Simulation summary

According to PBEsol+DMFT, Ba₄HfSn₂RuO₁₂ (space group R3̄m) has a largest lasting moment of a d shell in the paramagnet of 1.700 μB and a largest instantaneous moment of a d shell of 2.051 μB.